DFT results

* CaMgAu2Zn in I-4m2: r²SCAN volume 21 Å³ per atom
* BaNi2SbAs in P4/nmm: r²SCAN volume 21 Å³ per atom
* Sr$_3$Pt$_4$Ga$_7$ in C2/m: r²SCAN volume 20 Å³ per atom
* La$_4$InBiO in Cmcm: r²SCAN+rVV10 volume 30 Å³ per atom
* Tl$_3$Sc$_2$SbSe$_6$ in C2/m: r²SCAN+rVV10 volume 27 Å³ per atom
* L11 PdPt: r²SCAN volume 15 Å³ per atom
* MoMn$_2$ in Fd-3m: r²SCAN volume 14 Å³ per atom
* BaAg$_2$Bi$_2$ in P2$_1$/m: r²SCAN+rVV10 volume 29 Å³ per atom